ordered Ga₀.₅Al₀.₅N in R3m (R3m order with 50% unlike pairs) was studied in r2SCAN, where its energy relative to the R3m order with 38% unlike pairs equals -0.819 meV/atom.